First-principles data

Task: estimate the transition-state theory on r2SCAN+rVV10 result for (cyclopentadienyl)tris(dimethylamido)hafnium adsorbed on a full inhibitor layer of HCOOH (bound by HCOOH + OH* → CHO2* + H2O; 4.1 per nm²) on amorphous SiO₂ film surface with an areal OH density of 4.1/nm² (1.45 nm² cell) (remark: not checked against measurements; one patch of a glass that a learned potential made; the slab has a lower form; with estimated vibrations).
Answer: log10(k_des/s⁻¹) for molecular desorption at 150 °C 12.5

Task: estimate the PBEsol on r2SCAN+rVV10 geometries result for a (111) superlattice of perovskite SrTiO3 and SrZrO3 (1 and 1 cation planes in turn, stress-free, space group P21/c, pseudocubic axes a ≤ b ≤ c) (remark: not checked against measurements).
Answer: mean Sr Born charge Z* parallel to a 2.49 e, average Born effective charge of Sr along the b axis 2.54 e, average Born effective charge of Sr along the c axis 2.54 e, mean Zr Born charge Z* parallel to a 6.49 e, average Born effective charge of Zr along the b axis 6.48 e and average Born effective charge of Zr along the c axis 6.48 e

Q: What does r2SCAN-D4//ωB97X-D3(BJ) give for the gas-phase dissociative ionization e⁻ + GaMe2(OSiMe3) → GaMe2 + OSiMe3⁺ (rearranged) + 2 e⁻ (remark: not checked against measurements)?
A: The 0 K thermochemical limit for the reaction is 10.78 eV.

Q: What does rev-vdW-DF2//r2SCAN+rVV10 give for the reaction O-[C6H11]* + MoCl5 → O-MoCl4* + [C6H11]Cl at a full inhibitor layer of 3-hexyne (bound by hexyne + H* → C6H11*; 2.7 per nm²) on amorphous TiO₂ film surface with an areal OH density of 4.1/nm² (1.46 nm² cell) (remark: not checked against measurements; one patch of a glass that a learned potential made; the separated products may be too high)?
A: The overall reaction energy, separated reactants to separated products is -0.66 eV.